[PBEsol] planar-constrained hexagonal h-GaN with 8.33% of the cations replaced by Be and 8.33% by Ti, stress-free, Ga40Be4Ti4N48 SQS supercell, one configuration (remark: not checked against measurements): unit-cell edge length a = 3.276 Å, c-axis lattice parameter = 4.715 Å